Calculated properties

At the PBEsol on HSE06 geometries level, a complex of magnesium on the aluminum site and boron on the aluminum site in aluminium nitride (charge 0, spin 1/2, about Cs symmetry, nucleus: Al with 4 N at 1.87 to 1.90 Å, 1.9 Å from the atom with the most spin) (remark: the isotropic part lacks core polarization) shows a ²⁷Al Fermi contact coupling A_iso of -21.7 MHz and a ²⁷Al anisotropic hyperfine constant b (A∥ = a + 2b) of 1.18 MHz.
At the PBEsol on HSE06 geometries level, a complex of silicon on the aluminum site and silicon on the aluminum site in theta-aluminum(III) oxide (C2/m, No. 12) (charge +1, spin 1/2, on the Al site with 4 O at a mean 1.77 Å and the Al site with 4 O at a mean 1.77 Å, about Cs symmetry, nucleus: Al with 6 O at 1.86 to 2.06 Å, 3.43 Å from the atom with the most spin, mean of 2 alike) (remark: this charge is never the stable one; the isotropic part lacks core polarization) shows a ²⁷Al Fermi contact coupling A_iso of 28.2 MHz and a ²⁷Al anisotropic hyperfine constant b (A∥ = a + 2b) of 1.40 MHz.